Simulation summary

r²SCAN+U gives t-FeLiO2 in Pna21 (remark: without LO-TO splitting) a highest zone-center phonon of 687 cm⁻¹.

r²SCAN predicts that Al2Ba5Er2O13Zr in P63/mmc (remark: has imaginary modes; without LO-TO splitting) has a highest zone-center phonon of 1017 cm⁻¹.

r²SCAN gives Co2HfSi2 in I4/mmm (remark: without LO-TO splitting) a highest zone-center phonon of 534 cm⁻¹.

r²SCAN+rVV10 predicts that LaScSe6Y2 in R3 (remark: without LO-TO splitting) has a highest zone-center phonon of 225 cm⁻¹.

r²SCAN predicts that CrO6PdTi in P42nm (remark: without LO-TO splitting) has a highest zone-center phonon of 774 cm⁻¹.

r²SCAN+U predicts that FMnO3Ta in P-1 (remark: without LO-TO splitting) has a highest zone-center phonon of 931 cm⁻¹.

PBEsol+U predicts that O7SrV3 in Pmmn (remark: without LO-TO splitting) has a highest zone-center phonon of 1004 cm⁻¹.

r²SCAN+U gives NiTi2O5 in Cmcm (remark: without LO-TO splitting) a highest zone-center phonon of 789 cm⁻¹.